Simulation summary

Formula, Case, Method, Remark, Result
RuH2(PF3)* → RuH(PF3)* + H* on the Al-terminated RuAl(100) surface, -, optB88-vdW//rev-vdW-DF2, the same calculation in rev-vdW-DF2 missed its lab check, Ea from the adsorbed reactant 1.05 eV
underdense amorphous InGaZnO4 of density 5.53 g/cm³, "Zn atom (bonded to 5 O; to 4 O without the defect; 2.74 Å from the defect) at interstitial H (charge -1; as a hydroxyl; nearest metals Zn at 2.5 Å, Zn at 2.5 Å, Zn at 2.7 Å, Zn at 3.2 Å and Zn at 3.6 Å)", DFT (r2SCAN), "such values missed their lab check; a learned potential made the glass; it may ionize in a larger cell; metals trap two of the electrons, and in HSE06 such forms are almost never as stable as charge +1; includes a lasting rearrangement of the glass", C_Q(⁶⁷Zn) -15.2 MHz; ηQ 0.76